{"compound": "O6TiVY2", "space_group": "P21/c", "method": "HSE06", "sizes of the largest moments within atomic spheres (V) [μB]": 2.12}
{"compound": "CuF8K2Pb", "space_group": "P-1", "method": "HSE06", "sizes of the largest moments within atomic spheres (Cu) [μB]": 0.79}
{"compound": "B3LaMn4O10", "space_group": "Cm", "method": "HSE06", "sizes of the largest moments within atomic spheres (Mn) [μB]": 4.25}
{"compound": "AuF6Sr", "space_group": "C2/m", "method": "HSE06", "sizes of the largest moments within atomic spheres (Au) [μB]": 0.42, "sizes of the largest moments within atomic spheres (F) [μB]": 0.13}
{"compound": "Na2Cu3(SeO3)4·4H2O", "space_group": "P21/c", "method": "HSE06", "sizes of the largest moments within atomic spheres (Cu) [μB]": 0.78}
{"compound": "CaFeLa2O6", "space_group": "P-1", "method": "HSE06", "sizes of the largest moments within atomic spheres (Fe) [μB]": 1.86}
{"compound": "Cl8Co2CsPu", "space_group": "R32", "method": "HSE06", "sizes of the largest moments within atomic spheres (Pu) [μB]": 4.71, "sizes of the largest moments within atomic spheres (Co) [μB]": 2.57}
{"compound": "(O2)Sb(Cl2)F6", "space_group": "P-1", "method": "HSE06", "sizes of the largest moments within atomic spheres (O) [μB]": 0.39, "sizes of the largest moments within atomic spheres (Cl) [μB]": 0.13}
{"compound": "Am2O4Ti", "space_group": "I4/mmm", "method": "HSE06", "sizes of the largest moments within atomic spheres (Am) [μB]": 6.00, "sizes of the largest moments within atomic spheres (Ti) [μB]": 0.21}
{"compound": "Rb2PtF8", "space_group": "C2/m", "method": "HSE06", "sizes of the largest moments within atomic spheres (F) [μB]": 0.48, "sizes of the largest moments within atomic spheres (Pt) [μB]": 0.44}
{"compound": "2H-AgFeO2", "space_group": "P63/mmc", "method": "HSE06", "sizes of the largest moments within atomic spheres (Fe) [μB]": 4.05, "sizes of the largest moments within atomic spheres (O) [μB]": 0.28}
{"compound": "BaCoHo2O5", "space_group": "Pnma", "method": "HSE06", "remark": "4f moments left out", "sizes of the largest moments within atomic spheres (Co) [μB]": 2.51}
{"compound": "CrPaRuO6", "space_group": "P-31c", "method": "HSE06", "sizes of the largest moments within atomic spheres (Cr) [μB]": 2.39, "sizes of the largest moments within atomic spheres (Ru) [μB]": 1.17}
{"compound": "Li4MnO4", "space_group": "P-1", "method": "HSE06", "sizes of the largest moments within atomic spheres (Mn) [μB]": 2.51}
{"compound": "F8HgLaRb2", "space_group": "P-1", "method": "HSE06", "sizes of the largest moments within atomic spheres (Hg) [μB]": 0.34, "sizes of the largest moments within atomic spheres (F) [μB]": 0.17}
{"compound": "Br6Cs2FeLi", "space_group": "Fm-3m", "method": "HSE06", "sizes of the largest moments within atomic spheres (Fe) [μB]": 4.08}
{"compound": "AgBr9Mn2Rb3", "space_group": "P-3m1", "method": "HSE06", "sizes of the largest moments within atomic spheres (Mn) [μB]": 4.39, "sizes of the largest moments within atomic spheres (Ag) [μB]": 0.13}
{"compound": "Cl6CuMnTl", "space_group": "C2", "method": "HSE06", "sizes of the largest moments within atomic spheres (Mn) [μB]": 3.75, "sizes of the largest moments within atomic spheres (Cu) [μB]": 0.67, "sizes of the largest moments within atomic spheres (Cl) [μB]": 0.10}
{"compound": "CoNiO12P4", "space_group": "C2/c", "method": "HSE06", "sizes of the largest moments within atomic spheres (Co) [μB]": 2.64, "sizes of the largest moments within atomic spheres (Ni) [μB]": 1.75}
{"compound": "C20H40CuN6O8", "space_group": "P-1", "method": "HSE06", "sizes of the largest moments within atomic spheres (Cu) [μB]": 0.71}
{"compound": "Br6K2MnSn", "space_group": "R-3", "method": "HSE06", "sizes of the largest moments within atomic spheres (Mn) [μB]": 4.54}
{"compound": "TlMnCrO6", "space_group": "C2", "method": "HSE06", "sizes of the largest moments within atomic spheres (Mn) [μB]": 2.58, "sizes of the largest moments within atomic spheres (Cr) [μB]": 1.05}
{"compound": "Cr4F11O", "space_group": "P2", "method": "HSE06", "sizes of the largest moments within atomic spheres (Cr) [μB]": 2.43, "sizes of the largest moments within atomic spheres (O) [μB]": 0.50}
{"compound": "Mg30CoCrO32", "space_group": "P4/mmm", "method": "HSE06", "sizes of the largest moments within atomic spheres (Cr) [μB]": 2.49, "sizes of the largest moments within atomic spheres (Co) [μB]": 1.86}
{"compound": "FeO6SrTe2", "space_group": "C2/c", "method": "HSE06", "sizes of the largest moments within atomic spheres (Fe) [μB]": 3.38}
{"compound": "CaCl8Fe2Na", "space_group": "P-1", "method": "HSE06", "sizes of the largest moments within atomic spheres (Fe) [μB]": 3.73, "sizes of the largest moments within atomic spheres (Cl) [μB]": 0.13}
{"compound": "K2N6NiO12Sr", "space_group": "Fm-3", "method": "HSE06", "sizes of the largest moments within atomic spheres (Ni) [μB]": 1.63}
{"compound": "Zn3Al24O40", "space_group": "Cm", "method": "HSE06", "sizes of the largest moments within atomic spheres (O) [μB]": 0.69}
{"compound": "ordered FrCd0.5Zn1.5F6", "space_group": "R-3m", "method": "HSE06", "sizes of the largest moments within atomic spheres (Zn) [μB]": 0.18, "sizes of the largest moments within atomic spheres (F) [μB]": 0.13}
{"compound": "Ca3Mo2O14Si4", "space_group": "C2/c", "method": "HSE06", "sizes of the largest moments within atomic spheres (Mo) [μB]": 1.53}
{"compound": "FeF2", "space_group": "Pbcn", "experiment": "FeF2 (P42/mnm): ordered moment = 4 μB (for Fe, 23 K)", "method": "HSE06", "sizes of the largest moments within atomic spheres (Fe) [μB]": 3.48}
{"compound": "CFeLi3O7P", "space_group": "P21/m", "method": "HSE06", "sizes of the largest moments within atomic spheres (Fe) [μB]": 3.42}